Relaxed structures from a DFT study of the gas-phase ligand exchange PtF6 + TiCl4 → PtClF5 + TiCl3F

They can include metastable forms and fragments. Learned potentials proposed many of the starting structures.

The products' complex (4 Cl, 6 F, 1 Pt and 1 Ti atoms, triplet), relaxed in ωB97X-D3(BJ):
12
pbc="F F F"
Pt -0.651 -1.318 -0.464
F 1.121 -0.55 -0.09
F 0.693 0.531 2.379
F -1.132 0.409 0.355
F -2.395 -1.922 -0.716
F -0.04 -2.927 -1.181
F -0.631 -2.075 1.229
Ti 0.71 1.294 0.835
Cl -0.635 -0.377 -2.475
Cl 2.786 1.879 0.627
Cl -0.273 3.184 1.232
Cl 0.449 1.872 -1.731

The reactants' complex (4 Cl, 6 F, 1 Pt and 1 Ti atoms, triplet), relaxed in ωB97X-D3(BJ):
12
pbc="F F F"
Pt 1.282 0.135 -0.961
F 3.129 0.13 -0.704
F 1.244 1.975 -0.741
F 0.79 -0.019 0.91
F -0.744 0.127 -1.037
F 1.594 0.289 -2.766
F 1.282 -1.717 -1.053
Ti -1.389 0.083 0.814
Cl -1.428 -0.83 2.928
Cl -3.456 0.019 0.246
Cl -1.103 -2.32 0.904
Cl -1.2 2.127 1.461
